Computed values

compound	symmetry	method	result
GeSnTe$_2$	P2$_1$/m	hybrid DFT (HSE06)	theoretical minimum direct band gap 0.77 eV
Bi$_2$CdO$_6$Pb	R3	vdW-DF3-opt2	total magnetic moment per atom 0.00 μB/atom